Relaxed structures from a DFT study of the aqueous oxidation of the Si-Si bond of SiH(OSiH3)2-SiH3 (a cluster model of silicon's native oxide) by H2O2 with F⁻; 3 further explicit waters, its parts already together, multistep oxidation

They can include metastable forms and fragments. Learned potentials proposed many of the starting structures.

The reactants' complex (1 F, 18 H, 7 O and 4 Si atoms, charge -1, singlet), relaxed in B3LYP-D4 in a continuum of water:
30
pbc="F F F"
Si 1.325 -1.255 -1.67
O -0.08 -0.388 -1.51
Si -0.659 1.135 -1.259
O -0.12 1.675 0.205
Si 1.126 2.525 0.901
Si 0.074 2.565 -2.974
O 0.788 -0.464 3.468
O 1.519 -0.744 2.253
F -2.149 -2.057 1.446
O -1.536 0.271 2.362
O 0.228 -3.004 1.619
O -2.416 -2.209 -1.146
H 2.295 -0.836 -0.634
H 0.984 -2.685 -1.51
H 1.894 -1.012 -3.016
H -2.127 1.008 -1.153
H 2.419 1.878 0.586
H 1.121 3.903 0.353
H 0.889 2.552 2.358
H -0.327 2.019 -4.297
H 1.557 2.671 -2.923
H -0.511 3.92 -2.805
H -0.092 -0.138 3.116
H 1.119 -1.613 1.962
H -1.205 0.794 1.61
H -1.812 -0.61 1.972
H -0.717 -2.676 1.528
H 0.441 -3.418 0.77
H -1.683 -1.653 -1.456
H -2.344 -2.155 -0.155

The products' complex (1 F, 18 H, 7 O and 4 Si atoms, charge -1, singlet), relaxed in B3LYP-D4 in a continuum of water:
30
pbc="F F F"
Si -0.911 -1.748 3.647
O -0.335 -0.396 2.892
Si 0.008 0.391 1.514
O 1.515 0.002 1.02
Si 2.63 -1.221 1.185
Si -2.638 -0.09 -0.068
O -0.416 3.138 -1.293
O -1.03 -0.079 0.341
F 1.14 0.259 -3.177
O -1.215 1.311 -3.277
O 2.049 1.772 -1.273
O 0.451 -1.755 -1.661
H -1.813 -1.321 4.74
H 0.234 -2.508 4.199
H -1.649 -2.586 2.673
H -0.067 1.835 1.737
H 3.474 -0.941 2.368
H 3.457 -1.242 -0.039
H 1.926 -2.511 1.368
H -3.423 -0.617 1.074
H -2.79 -0.971 -1.244
H -3.082 1.286 -0.384
H -0.815 2.571 -1.99
H -0.304 0.893 -3.299
H 2.009 1.209 -0.481
H -1.335 1.704 -4.154
H 1.742 1.178 -2.016
H 0.483 2.751 -1.195
H -0.033 -1.303 -0.95
H 0.737 -1.011 -2.257

An intermediate (1 F, 18 H, 7 O and 4 Si atoms, charge -1, singlet), relaxed in B3LYP-D4 in a continuum of water:
30
pbc="F F F"
Si 2.129 -0.352 -1.379
O 0.837 0.217 -0.512
Si -0.827 -0.115 -0.638
O -1.284 1.411 0.146
Si -1.009 2.977 -0.268
Si -1.916 0.294 -2.686
O 1.142 0.289 2.805
O 1.626 1.283 1.882
F -0.382 -1.727 -1.429
O 0.332 -3.656 0.277
O 1.953 -2.32 2.147
O -1.42 1.041 2.831
H 1.862 -0.274 -2.835
H 2.495 -1.738 -1.013
H 3.265 0.541 -1.045
H -1.418 -0.906 0.465
H -2.292 3.724 -0.3
H -0.372 3.068 -1.608
H -0.114 3.627 0.723
H -2.945 -0.754 -2.942
H -0.962 0.244 -3.831
H -2.617 1.609 -2.761
H 0.172 0.525 2.898
H 1.329 0.932 1.003
H 0.906 -4.275 -0.2
H 0.071 -2.985 -0.396
H 1.595 -1.421 2.296
H 1.361 -2.74 1.485
H -1.479 1.162 1.849
H -2.036 0.321 3.036

An intermediate (1 F, 18 H, 7 O and 4 Si atoms, charge -1, singlet), relaxed in B3LYP-D4 in a continuum of water:
30
pbc="F F F"
Si -1.305 0.463 1.759
O -0.152 -0.126 0.744
Si -0.243 -1.327 -0.428
O -1.957 -1.618 -0.19
Si -2.976 -2.823 0.204
Si -0.705 -0.739 -2.666
O 2.549 -1.339 0.203
O 1.618 -1.015 -0.86
F 2.377 1.013 -1.779
O 1.529 3.127 1.398
O 0.543 2.853 -1.14
O 2.745 0.733 1.914
H -1.897 -0.597 2.613
H -2.391 1.155 1.022
H -0.638 1.45 2.642
H 0.196 -2.673 0.017
H -3.55 -3.462 -1.011
H -4.1 -2.284 1.015
H -2.29 -3.881 0.996
H 0.43 -0.399 -3.567
H -1.441 -1.866 -3.308
H -1.63 0.432 -2.672
H 2.531 -0.536 0.798
H 2.019 0.055 -1.347
H 1.103 3.061 0.506
H 0.793 3.213 2.022
H -0.324 2.421 -1.156
H 1.181 2.163 -1.438
H 2.301 1.598 1.713
H 3.686 0.949 1.996
